1. C5H7FO4 [P21/c]: HSE06 computed minimum direct energy gap 6.63 eV, computed Eg^SOC 6.62 eV
2. Al₄V₂Ta [I4/mmm]: r²SCAN heat of formation -0.31 eV/atom